Calculated properties

Calculations on interstitial O near the interface of amorphous Al2O3 on amorphous InGa3Zn2O8 (0.9 Å into the amorphous InGa3Zn2O8 from interface 2, bonded to 1 Al + 1 In + 1 O at charge +2, bonded to 1 Ga + 1 In + 1 Zn at charge -2) with TASK (remark: one site in one model; the glass itself may hold the carrier; includes a wider rearrangement of the stack; the defect moves or rebonds away from this site; not converged with the cell's size; its depth differs with its charge; the same calculation in HSE06 missed its lab check) yield a defect level (0/-2) above EV of a-InGa₃Zn₂O₈ of 0.45 eV.
Calculations on an O vacancy near the interface of amorphous HfO2 on amorphous InGa3Zn2O8 (4.0 Å into the amorphous InGa3Zn2O8 from interface 2, at a site bonded to 1 Ga + 3 In) with HISS (remark: one site in one model; one charge is only metastable; the glass itself may hold the carrier; the defect moves or rebonds away from this site; includes a wider rearrangement of the stack; not converged with the cell's size; a lower structure may be missing; the same calculation in HSE06 missed its lab check) yield a defect level (+2/+1) above EV of a-InGa₃Zn₂O₈ of 3.87 eV.